At the r2SCAN level, Ca3AgSi3 (C2/m) shows a NN Si–Si separation of 2.36 Å, an Ag–Si nearest-neighbor distance of 2.61 Å and a Ca–Si nearest-neighbor distance of 3.07 Å. At the r2SCAN level, HfRh₅P (P4/mmm, No. 123) shows a Rh–P nearest-neighbor distance of 2.38 Å and a Hf–Rh nearest-neighbor distance of 2.76 Å. At the r²SCAN+rVV10 level, Rb₃FeS₃ (Cmce, No. 64) shows a Fe–S nearest-neighbor distance of 2.25 Å and a Rb–S nearest-neighbor distance of 3.21 Å. According to r2SCAN, LaAg(SO₄)₂ (P1̄, No. 2) has a S–O nearest-neighbor distance of 1.47 Å, an Ag–O nearest-neighbor distance of 2.48 Å and a La–O nearest-neighbor distance of 2.53 Å. According to r2SCAN, YZrRuIr (P4mm, No. 99) has a Zr–Ru nearest-neighbor distance of 2.80 Å, a Zr–Ir nearest-neighbor distance of 2.83 Å and an Y–Ir nearest-neighbor distance of 2.98 Å. At the r2SCAN level, YPd2Au3 (Imm2) shows a Pd–Au nearest-neighbor distance of 2.68 Å and an Y–Pd nearest-neighbor distance of 3.12 Å. According to r²SCAN+rVV10, K₂SnTe₂S (C2/m, No. 12) has a Sn–S nearest-neighbor distance of 2.36 Å, a Sn–Te nearest-neighbor distance of 2.69 Å and a K–S nearest-neighbor distance of 3.17 Å. At the r²SCAN+rVV10 level, C6H5N2NaO6 (C2) shows an O–H nearest-neighbor distance of 0.97 Å, a C–H nearest-neighbor distance of 1.08 Å, an O–N nearest-neighbor distance of 1.23 Å, a C–O nearest-neighbor distance of 1.27 Å, a NN C–C separation of 1.36 Å and a Na–O nearest-neighbor distance of 2.34 Å.